At the r2SCAN meta-GGA level, an O atom (bonded to 3 Zn; 3.45 Å from the defect) at an O vacancy holding two H (charge +2; as one H on metal and a hydroxyl; the missing O was bonded to 4 Zn; nearest metals Zn at 2.1 Å, Zn at 2.2 Å, Zn at 2.3 Å, Zn at 2.8 Å and Zn at 3.7 Å) in Ga-Zn-O in the amorphous phase (Ga:Zn at. ratio 1:5) (remark: not checked against measurements; a learned potential made the glass; without the cell's charged background, about 0.2 eV higher per unit of positive charge; with the core hole its sign may differ) shows an initial-state O 1s core-level binding energy shift relative to the O average in the defect-free film of -0.84 eV and an O 1s binding energy shift without final-state effects, relative to the same atom in the absence of the defect of 0.10 eV. According to r2SCAN meta-GGA, an O atom (bonded to 2 In, 1 Ga and 1 Zn; 3.02 Å from the defect) at an O vacancy (charge +2; the missing O was bonded to 1 In, 2 Ga and 1 Zn; nearest metals In at 2.3 Å, Zn at 2.3 Å, Ga at 2.4 Å, Ga at 2.7 Å and Ga at 2.9 Å) in non-crystalline InGaZnO4 (remark: not checked against measurements; a learned potential made the glass; includes a lasting rearrangement of the glass; without the cell's charged background, about 0.2 eV higher per unit of positive charge; with the core hole its sign may differ) has an initial-state O 1s core-level binding energy shift relative to the O average in the defect-free film of -0.15 eV and an O 1s binding energy shift without final-state effects, relative to the same atom in the absence of the defect of 0.18 eV.